Calculated properties

1. Na2Co(CO3)2 (#2): r2SCAN+U mean net atomic charge of Na from Bader analysis 0.89 e, mean net atomic charge of Co from Bader analysis 1.50 e, mean net atomic charge of C from Bader analysis 2.36 e, mean net atomic charge of O from Bader analysis -1.33 e